First-principles data

rhombohedral Ba₂PdAl₂ (space group #166)
functional: r2SCAN
states at the Fermi level: 0.64 per eV per atom

Ru4RhAl5 (space group P4/mmm), 99Ru Mössbauer spectrum
functional: r2SCAN
mean isomer shift against Ru metal: -0.39 mm/s

monoclinic V₃O₇ (space group #15)
functional: r2SCAN+U
shear modulus: 49.9 GPa
Young's modulus: 125 GPa
Poisson ratio: 0.25
density: 3.59 g/cm³
hydrostatic bulk modulus: 73.3 GPa
universal anisotropy index: 1.1
experimental value: density 3.46 g/cm³ (single crystal, macroscopic density)

hexagonal BaBr₂ (space group #189)
functional: HSE06
computed band gap: 4.9 eV

orthorhombic DyNiAl₄ (space group #63)
functional: r2SCAN
elastic constant (C11): 192 GPa
elastic constant (C12): 45.4 GPa
elastic constant (C13): 79.0 GPa
elastic constant (C22): 202 GPa
elastic constant (C23): 58.8 GPa
elastic constant (C33): 155 GPa

monoclinic Sr₈Rh₂N (space group #12)
functional: r2SCAN+rVV10
mean Bader charge (Sr): 0.86 e
mean Bader charge (Rh): -2.44 e
mean Bader charge (N): -2.02 e

Pd14AgTe (space group Amm2)
functional: r2SCAN
formation energy: 0.0 eV per atom

Mg3PdPt2 (space group Cmmm)
functional: r2SCAN
colour CIELAB (L*): 83
colour CIELAB (a*): 3
colour CIELAB (b*): 2
colour CIELAB (C*): 4